Simulation summary

Calculations on Al3Co [#221] with optB88-vdW yield a DOS near E_F (about ±0.4 eV) of 0.418 states/eV per atom, an arithmetic mean of the Voigt and Reuss shear moduli of 59.17 GPa, a Young's modulus (Voigt–Reuss–Hill average) of 153.2 GPa, a max. Γ phonon freq. (computed cell) of 386.6 1/cm, a mixing energy relative to Al and Co in the Fm-3m structure of -225.4 meV atom⁻¹ and a ν (Hill average) of 0.295.
With WC, we obtain for an atomically thin sheet of NbSSe [#186] (3 layers) a DOS near E_F (about ±0.2 eV) of 0.900 states/eV per atom.
Calculations on a (100)-oriented film of MgPb (about 11 Å thick (on the ordered crystal's own axes), with In for the outermost Mg) with DFT (LDA) yield a work function φ of 4.18 eV.
Calculations on the (10-10) surface plane of TaN (tantalum mononitride) [#189] (12.1 Å film) with DFT-PBE yield an E_surf of 2.70 J/m2.
With HSE06@PBE, we obtain for an atomically thin sheet of InGaS2 [#160] (2 layers) (remark: doubtful) an ionization energy of 6.79 eV.
Calculations on the neutral point defect C_N (site 1 of 2) in Ta6CN2 [#149] (27-atom cell) with DFT (LDA) yield a mean radial shift ⟨Δr⟩ of the defect's first neighbours (negative if inward) of 0.005 Å and a largest displacement of a host atom of 0.015 Å.
With DFT-PBE, we obtain for ZnPb [Pm-3m] a calculated band gap of 0.00 eV.
With DFT (r2SCAN), we obtain for Si substituting for As in SrIn2As2 [P63/mmc] (1 in 12) a lattice constant a of 4.267 Å, a cell length c of 18.09 Å, an average distance from the dopant site to its 3 nearest neighbors of 2.617 Å and a lattice volume change on a per-atom basis of -0.158 %.
Calculations on P substituting for C in Nb2WCN2 [P3m1] (1 in 4) with DFT-PBEsol (remark: doubtful: it includes the strain energy of another functional's geometry) yield a substitution energy E_sub of 0.95 eV.
Calculations on Li3Ga2AlO6 [#12] with MACE-MPA-0 (machine-learned potential) (remark: without LO-TO splitting) yield a highest optical phonon frequency at Γ of 650 1/cm.
With hybrid DFT (HSE06), we obtain for N substituting for S (next to 1 Hg and 3 Zn) in MgHgZn2S4 [P3m1] (6.25% N) a calculated largest energy gap near the Fermi level of 2.167 eV and a calculated gap between the highest occupied and lowest unoccupied levels of 0.000 eV.
With DFT (r2SCAN), we obtain for the (100) surface of Co2HfSi2 [I4/mmm] (7.4 Å film) a work function φ of 4.63 eV.
With DFT-PBE, we obtain for BAlSb2(11-20) surface [#160] (6.1 Å film) a DOS near E_F (about ±0.2 eV) of 0.259 states/eV per atom.
With DFT (LDA), we obtain for WMoN2(11-20) surface [#156] (5.6 Å film) a work function φ of 4.62 eV.
Calculations on a (001)-oriented film of Hf3C2N (about 14 Å thick, with Si for the outermost C) with optB88-vdW yield a DOS near E_F (about ±0.2 eV) of 0.545 states/eV per atom.
With DFT (LDA), we obtain for the neutral point defect V_In in Y3InC [#221] (35-atom cell, from the pure elements) (remark: doubtful: it includes the strain energy of another functional's geometry) a ΔE_f of 3.88 eV.
Calculations on a (100) film of SiO2 (about 8 Å thick, with S for the outermost O) with DFT-PBEsol yield an ionization energy of 6.63 eV.
Calculations on WMoTe4 [#12] with rev-vdW-DF2 yield a ΔE_f of -0.15 eV/atom.
Calculations on LiAuO(100) surface [#139] (4.6 Å film) with HSE06+D3(BJ)-ATM yield a work function φ of 5.30 eV.
With PBE+D3(BJ), we obtain for an atomically thin sheet of HfSSe [#160] (4 layers) (remark: doubtful) a CBM depth below vacuum of 6.26 eV.
With DFT (LDA), we obtain for ScAlN2 [#12] an atomic volume of 9.6 Å3/atom.
Calculations on the neutral point defect Hf_Bi in HfPdBi [#107] (27-atom cell) with DFT (r2SCAN) yield a DOS near E_F (about ±0.4 eV) of 0.555 states/eV per atom.
With DFT-PBE, we obtain for the neutral point defect C_N in Ti3CN2 [#164] (24-atom cell) a DOS near E_F (about ±0.4 eV) of 0.345 states/eV per atom.
With SevenNet-l3i5 (machine-learned potential), we obtain for YIrAl [Imma] a K_0 of 130 GPa.
Calculations on the neutral point defect V_Si (site 6 of 7) in GeSi11 [#25] (24-atom cell, Ge-rich) with DFT-PBEsol yield a ΔE_f of 3.40 eV.
With DFT-PBE, we obtain for Zr2CN(10-10) surface [#166] (3.8 Å film) a work function φ of 2.18 eV.
Calculations on an atomically thin sheet of TaWS2Se2 [#8] (1 layer) with DFT (r2SCAN) yield a work function φ of 5.72 eV.
With optB86b-vdW, we obtain for an atomically thin sheet of 1T-titanium diselenide (1 layer) (remark: doubtful: it includes the strain energy of another functional's geometry) a ΔE_f of -1.05 eV/atom.
Calculations on LuOF [R-3m] with LAK (remark: doubtful: it includes the strain energy of another functional's geometry) yield a ΔE_f of -4.21 eV/atom.
With DFT-PBEsol, we obtain for hcp copper(0001) surface (8.3 Å film) a DOS near E_F (about ±0.2 eV) of 0.361 states/eV per atom.
With SevenNet-l3i5 (machine-learned potential), we obtain for AuCu3Sn4 [#164] (remark: without LO-TO splitting) a highest optical phonon frequency at Γ of 190 1/cm.
Calculations on PbSi2(11-20) surface [#156] (6.3 Å film) with rev-vdW-DF2 yield a DOS near E_F (about ±0.2 eV) of 0.320 states/eV per atom.